## monoclinic AlCuTeSe (010) surface (Cc)
HSE06, as a correction to r²SCAN+rVV10 results
HSE06 ionization potential of the most stable surface: 5.72 eV
electron affinity χ calculated with HSE06: 3.31 eV